Simulation summary

1. NaAgHg2Cl6 in C2/c: r2SCAN+rVV10 Na-site Vzz -0.42 ×10²¹ V/m², EFG asymmetry parameter η at the Na site 0.70, unsigned quadrupole coupling constant (QCC) of Na 1.06 MHz, Na NQR frequency ν_NQR (highest line) 0.574 MHz, Ag-site Vzz 3.79 ×10²¹ V/m², EFG asymmetry parameter η at the Ag site 0.47
2. Cs2HgTe2 in I4/mmm: r2SCAN+rVV10 Cs-site Vzz 11.2 ×10²¹ V/m², EFG asymmetry parameter η at the Cs site 0.00, unsigned quadrupole coupling constant (QCC) of Cs 0.932 MHz, Cs NQR frequency ν_NQR (highest line) 0.200 MHz, Te-site Vzz 52.8 ×10²¹ V/m², EFG asymmetry parameter η at the Te site 0.00
3. Gd2Sc2Tl2O in I4/mmm: r²SCAN Gd-site Vzz 5.75 ×10²¹ V/m², EFG asymmetry parameter η at the Gd site 0.19, unsigned quadrupole coupling constant (QCC) of Gd 177 MHz, Gd NQR frequency ν_NQR (highest line) 88.8 MHz, Sc-site Vzz -1.63 ×10²¹ V/m², EFG asymmetry parameter η at the Sc site 0.43
4. K3IBr6 in P21/c: r2SCAN+rVV10 I-site Vzz -154 ×10²¹ V/m², EFG asymmetry parameter η at the I site 0.08, unsigned quadrupole coupling constant (QCC) of I 2567 MHz, I NQR frequency ν_NQR (highest line) 769 MHz
5. hexagonal GaPtCa in P6_3/mmc, no. 194: r²SCAN Ca-site Vzz -1.52 ×10²¹ V/m², EFG asymmetry parameter η at the Ca site 0.00, unsigned quadrupole coupling constant (QCC) of Ca 1.50 MHz, Ca NQR frequency ν_NQR (highest line) 0.321 MHz, Ga-site Vzz 15.9 ×10²¹ V/m², EFG asymmetry parameter η at the Ga site 0.00
6. tetragonal MnCs3F7 in P4/mbm, no. 127: r2SCAN+U Mn-site Vzz -0.38 ×10²¹ V/m², EFG asymmetry parameter η at the Mn site 0.68, unsigned quadrupole coupling constant (QCC) of Mn 3.06 MHz, Mn NQR frequency ν_NQR (highest line) 0.854 MHz
7. monoclinic C9H6BrNO in P2_1/c, no. 14: r2SCAN+rVV10 O-site Vzz 16.9 ×10²¹ V/m², EFG asymmetry parameter η at the O site 0.29, unsigned quadrupole coupling constant (QCC) of O 10.5 MHz, O NQR frequency ν_NQR (highest line) 3.09 MHz, N-site Vzz 12.0 ×10²¹ V/m², EFG asymmetry parameter η at the N site 0.73
8. orthorhombic AuNiCa in Imma, no. 74: r²SCAN Ca-site Vzz -0.13 ×10²¹ V/m², EFG asymmetry parameter η at the Ca site 0.74, unsigned quadrupole coupling constant (QCC) of Ca 0.131 MHz, Ca NQR frequency ν_NQR (highest line) 0.026 MHz, Ni-site Vzz -2.40 ×10²¹ V/m², EFG asymmetry parameter η at the Ni site 0.89
9. monoclinic rubidium tetrachloroaurate in C2/c, no. 15: r2SCAN+rVV10 Rb-site Vzz 1.81 ×10²¹ V/m², EFG asymmetry parameter η at the Rb site 0.42, unsigned quadrupole coupling constant (QCC) of Rb 5.83 MHz, Rb NQR frequency ν_NQR (highest line) 3.00 MHz
10. triclinic TaTe2Br6 in P-1, no. 2: r2SCAN+rVV10 Ta-site Vzz -6.11 ×10²¹ V/m², EFG asymmetry parameter η at the Ta site 0.22, unsigned quadrupole coupling constant (QCC) of Ta 468 MHz, Ta NQR frequency ν_NQR (highest line) 99.9 MHz
11. RhCu2Au in P4/mmm: r²SCAN Rh-site Vzz -3.25 ×10²¹ V/m², EFG asymmetry parameter η at the Rh site 0.00, Cu-site Vzz -0.57 ×10²¹ V/m², EFG asymmetry parameter η at the Cu site 0.00, unsigned quadrupole coupling constant (QCC) of Cu 3.02 MHz, Cu NQR frequency ν_NQR (highest line) 1.51 MHz
12. triclinic SrZnSnP2O8 in P-1, no. 2: r²SCAN Sr-site Vzz 8.02 ×10²¹ V/m², EFG asymmetry parameter η at the Sr site 0.80, unsigned quadrupole coupling constant (QCC) of Sr 59.2 MHz, Sr NQR frequency ν_NQR (highest line) 9.33 MHz, Zn-site Vzz 6.43 ×10²¹ V/m², EFG asymmetry parameter η at the Zn site 0.47
13. monoclinic MgCuKCl5 in C2/c, no. 15: r2SCAN+U+rVV10 K-site Vzz 1.71 ×10²¹ V/m², EFG asymmetry parameter η at the K site 0.24, unsigned quadrupole coupling constant (QCC) of K 2.49 MHz, K NQR frequency ν_NQR (highest line) 1.26 MHz, Cu-site Vzz -18.2 ×10²¹ V/m², EFG asymmetry parameter η at the Cu site 0.02
14. monoclinic Sn6Te5Se in C2/m, no. 12: r2SCAN+rVV10 Se-site Vzz 0.60 ×10²¹ V/m², EFG asymmetry parameter η at the Se site 0.11
15. orthorhombic AlLi3SiO5 in Pna2_1, no. 33: r²SCAN Al-site Vzz -1.20 ×10²¹ V/m², EFG asymmetry parameter η at the Al site 0.35, unsigned quadrupole coupling constant (QCC) of Al 4.26 MHz, Al NQR frequency ν_NQR (highest line) 1.25 MHz, Si-site Vzz -3.46 ×10²¹ V/m², EFG asymmetry parameter η at the Si site 0.85
16. Ir2Ga2Si in P-3m1: r²SCAN Ga-site Vzz -5.30 ×10²¹ V/m², EFG asymmetry parameter η at the Ga site 0.00, unsigned quadrupole coupling constant (QCC) of Ga 21.9 MHz, Ga NQR frequency ν_NQR (highest line) 11.0 MHz, Si-site Vzz 5.01 ×10²¹ V/m², EFG asymmetry parameter η at the Si site 0.00
17. tetragonal CrMn2Rb6Cl12 in I4/mmm, no. 139: r2SCAN+U+rVV10 Mn-site Vzz -1.13 ×10²¹ V/m², EFG asymmetry parameter η at the Mn site 0.00, unsigned quadrupole coupling constant (QCC) of Mn 9.02 MHz, Mn NQR frequency ν_NQR (highest line) 2.71 MHz, Cr-site Vzz 5.05 ×10²¹ V/m², EFG asymmetry parameter η at the Cr site 0.00
18. tetragonal Au2Ba in I4_1/amd, no. 141: r²SCAN Ba-site Vzz 4.30 ×10²¹ V/m², EFG asymmetry parameter η at the Ba site 0.00, unsigned quadrupole coupling constant (QCC) of Ba 24.6 MHz, Ba NQR frequency ν_NQR (highest line) 12.3 MHz
19. cubic Ga2La6NF in Fm-3m, no. 225: r2SCAN+rVV10 La-site Vzz -7.89 ×10²¹ V/m², EFG asymmetry parameter η at the La site 0.00, unsigned quadrupole coupling constant (QCC) of La 39.3 MHz, La NQR frequency ν_NQR (highest line) 8.42 MHz, Ga-site Vzz 0.00 ×10²¹ V/m², N-site Vzz 0.00 ×10²¹ V/m²
20. orthorhombic Cu2PtCa2 in Immm, no. 71: r²SCAN Ca-site Vzz -1.86 ×10²¹ V/m², EFG asymmetry parameter η at the Ca site 0.22, unsigned quadrupole coupling constant (QCC) of Ca 1.83 MHz, Ca NQR frequency ν_NQR (highest line) 0.390 MHz, Cu-site Vzz 7.39 ×10²¹ V/m², EFG asymmetry parameter η at the Cu site 0.16
21. CaAs2S4 in P1: r2SCAN+rVV10 Ca-site Vzz -1.38 ×10²¹ V/m², EFG asymmetry parameter η at the Ca site 0.13, unsigned quadrupole coupling constant (QCC) of Ca 1.36 MHz, Ca NQR frequency ν_NQR (highest line) 0.292 MHz
22. orthorhombic ZrCdTlF7 in Cmcm, no. 63: r²SCAN Tl-site Vzz -6.35 ×10²¹ V/m², EFG asymmetry parameter η at the Tl site 0.68, Cd-site Vzz 3.83 ×10²¹ V/m², EFG asymmetry parameter η at the Cd site 0.98, Zr-site Vzz -2.35 ×10²¹ V/m², EFG asymmetry parameter η at the Zr site 0.38
23. Pd8Pt2Cu in C2/m: r²SCAN Cu-site Vzz 0.43 ×10²¹ V/m², EFG asymmetry parameter η at the Cu site 0.56, unsigned quadrupole coupling constant (QCC) of Cu 2.27 MHz, Cu NQR frequency ν_NQR (highest line) 1.19 MHz
24. orthorhombic CoZrGe3 in Pbcm, no. 57: r²SCAN Zr-site Vzz -3.06 ×10²¹ V/m², EFG asymmetry parameter η at the Zr site 0.59, unsigned quadrupole coupling constant (QCC) of Zr 13.0 MHz, Zr NQR frequency ν_NQR (highest line) 3.68 MHz, Co-site Vzz -1.25 ×10²¹ V/m², EFG asymmetry parameter η at the Co site 1
25. hexagonal Os2ZnBa3O9 in P6_3/mmc, no. 194: r²SCAN Zn-site Vzz 0.75 ×10²¹ V/m², EFG asymmetry parameter η at the Zn site 0.61, unsigned quadrupole coupling constant (QCC) of Zn 2.21 MHz, Zn NQR frequency ν_NQR (highest line) 0.624 MHz
26. C14H15FeNO2 in P21: r2SCAN+rVV10 N-site Vzz -5.84 ×10²¹ V/m², EFG asymmetry parameter η at the N site 0.64, unsigned quadrupole coupling constant (QCC) of N 2.89 MHz, N NQR frequency ν_NQR (highest line) 2.63 MHz, Fe-site Vzz 11.3 ×10²¹ V/m², EFG asymmetry parameter η at the Fe site 0.11
27. monoclinic ZnNi4Fe in C2/m, no. 12: r²SCAN Fe-site Vzz 1.81 ×10²¹ V/m², EFG asymmetry parameter η at the Fe site 0.50, Zn-site Vzz 2.54 ×10²¹ V/m², EFG asymmetry parameter η at the Zn site 0.11, unsigned quadrupole coupling constant (QCC) of Zn 7.48 MHz, Zn NQR frequency ν_NQR (highest line) 2.24 MHz
28. monoclinic Cd3RbCl7 in C2/m, no. 12: r2SCAN+rVV10 Rb-site Vzz -3.85 ×10²¹ V/m², EFG asymmetry parameter η at the Rb site 0.86, unsigned quadrupole coupling constant (QCC) of Rb 12.4 MHz, Rb NQR frequency ν_NQR (highest line) 6.94 MHz
29. orthorhombic MgRb2Po2 in Ibam, no. 72: r2SCAN+rVV10 Rb-site Vzz -1.64 ×10²¹ V/m², EFG asymmetry parameter η at the Rb site 0.33, unsigned quadrupole coupling constant (QCC) of Rb 5.28 MHz, Rb NQR frequency ν_NQR (highest line) 2.69 MHz, Mg-site Vzz -0.28 ×10²¹ V/m², EFG asymmetry parameter η at the Mg site 0.38
30. rhombohedral ULa2NaSe6 in R3, no. 146: r2SCAN+rVV10 Na-site Vzz 0.24 ×10²¹ V/m², EFG asymmetry parameter η at the Na site 0.00, unsigned quadrupole coupling constant (QCC) of Na 0.592 MHz, Na NQR frequency ν_NQR (highest line) 0.296 MHz
31. monoclinic NbCo2Sr3O9 in C2, no. 5: r2SCAN+U Co-site Vzz 10.2 ×10²¹ V/m², EFG asymmetry parameter η at the Co site 0.17, unsigned quadrupole coupling constant (QCC) of Co 104 MHz, Co NQR frequency ν_NQR (highest line) 22.2 MHz, Nb-site Vzz -1.57 ×10²¹ V/m², EFG asymmetry parameter η at the Nb site 0.70
32. tetragonal IrCoZr4 in I422, no. 97: r²SCAN Zr-site Vzz 9.67 ×10²¹ V/m², EFG asymmetry parameter η at the Zr site 0.88, unsigned quadrupole coupling constant (QCC) of Zr 41.1 MHz, Zr NQR frequency ν_NQR (highest line) 11.1 MHz, Co-site Vzz -3.48 ×10²¹ V/m², EFG asymmetry parameter η at the Co site 0.13